formula; symmetry; method; remark; energy relative to the composition-weighted average of Zr2Nb2C3 and Al2Nb2C3 in their C2/m forms [meV per atom]
Nb2AlZrC3; Cm, #8; rVV10; doubtful: it includes the strain energy of another functional's geometry; 45.38